Simulation summary

thermal ALD of Ir on Ir(211) using Ir(EtCp)(COD) and H₂, doses: 10 Pa for 2 s then 100 Pa for 10 s, with 5 s purges, cod: 1,5-cyclooctadiene / a mean-field microkinetic model on optB88-vdW//rev-vdW-DF2 (worse than guessing on published processes) (remark: this model missed its lab check; every site acts as a step edge in the model; the precursor already loosens a ligand as it lands; the model has no sink for the precursor's carbon, so any that stays limits growth; no sign that the precursor is stable) / highest temperature of the ALD window, scanned from 50 to 400 °C 400 °C
CoSi₂ thermal ALD with alternating Co₂(CO)₈ and SiH₄ pulses, Co₂(CO)₈ first, on CoSi₂(110) with mixed Co–Si termination, doses: 10 Pa for 2 s then 100 Pa for 10 s, with 5 s purges / a mean-field microkinetic model on RPBE//rev-vdW-DF2 (worse than guessing on published processes) (remark: this model missed its lab check; growth from the precursor alone may be false; the model has no sink for the precursor's carbon, so any that stays limits growth; no sign that the precursor is stable; the window has gaps; a dose's limit may be the assumed depth at some temperatures) / highest temperature of the ALD window, scanned from 50 to 400 °C 400 °C
thermal ALD of RhSi on Si-terminated MnP-type RhSi(011) (axes b < a < c) from RhCl3, then SiH4, then H2, doses: 10 Pa for 2 s then 100 Pa for 10 s then 100 Pa for 10 s, with 5 s purges / a mean-field microkinetic model on rev-vdW-DF2 (worse than guessing on published processes) (remark: this model missed its lab check; growth from the precursor alone may be false; some by-products' volatility is assumed; saturation is unsure, as dense layers rebuild the surface; rests on which adsorbates are assumed to crowd each other; by-products leave only because the model's crowding weakens their binding; a dose's limit may be the assumed depth at some temperatures; near this end, the deposit may be partly another silicide or the metal; near this end, growth may be false, as a reactant would probably just condense; near this end, more of the metal goes into another compound than into the film) / highest temperature of the ALD window, scanned from 50 to 400 °C 150 °C
thermal ALD of Ni on Ni(111) from Ni(Me-amd)2, then H2O2, doses: 10 Pa for 2 s then 100 Pa for 10 s, with 5 s purges, Me-amd: N,N'-dimethylacetamidinate / a mean-field microkinetic model on rev-vdW-DF2 (worse than guessing on published processes) (remark: this model missed its lab check; may miss an oxide, with no Hubbard U; the model has no sink for the precursor's carbon, so any that stays limits growth; no sign that the precursor is stable; rests on which adsorbates are assumed to crowd each other; the precursor may go on decomposing, so the real window may end far lower; the film may be impure) / highest temperature of the ALD window, scanned from 50 to 400 °C 400 °C
thermal ALD of Ru on Ru(101̄1) from alternating pulses of (EtCp)2Ru and O₃, doses: 10 Pa for 2 s then 100 Pa for 10 s, with 5 s purges / a mean-field microkinetic model on rev-vdW-DF2 (worse than guessing on published processes) (remark: this model missed its lab check; the model has no sink for the precursor's carbon, so any that stays limits growth; no sign that the precursor is stable; saturation is unsure, as dense layers rebuild the surface; rests on which adsorbates are assumed to crowd each other; the precursor may go on decomposing, so the real window may end far lower; the film may be impure) / highest temperature of the ALD window, scanned from 50 to 400 °C 400 °C
thermal ALD of Co on Co(0001) from Co(iPr-amd)2, then O2, then CH3OH, doses: 10 Pa for 2 s then 100 Pa for 10 s then 100 Pa for 10 s, with 5 s purges, iPr-amd: N,N'-diisopropylacetamidinate / a mean-field microkinetic model on rev-vdW-DF2 (worse than guessing on published processes) (remark: this model missed its lab check; may miss an oxide, with no Hubbard U; the precursor already loosens a ligand as it lands; the model has no sink for the precursor's carbon, so any that stays limits growth; no sign that the precursor is stable; saturation is unsure, as dense layers rebuild the surface; rests on which adsorbates are assumed to crowd each other; the precursor may go on decomposing, so the real window may end far lower; the film may be impure) / highest temperature of the ALD window, scanned from 50 to 400 °C 400 °C
thermal ALD of W on W(110) from Cp2WH2, then H₂O₂, doses: 10 Pa for 2 s then 100 Pa for 10 s, with 5 s purges / a mean-field microkinetic model on optB88-vdW//rev-vdW-DF2 (worse than guessing on published processes) (remark: this model missed its lab check; the precursor already loosens a ligand as it lands; the model has no sink for the precursor's carbon, so any that stays limits growth; no sign that the precursor is stable; saturation is unsure, as dense layers rebuild the surface) / highest temperature of the ALD window, scanned from 50 to 400 °C 400 °C